r2SCAN run on Nb₂VSn [#40] (remark: doubtful: it includes the strain energy of another functional's geometry) finished: mixing enthalpy with respect to Pm-3n V₃Sn and Pm-3n Nb₃Sn = 33.76 meV atom⁻¹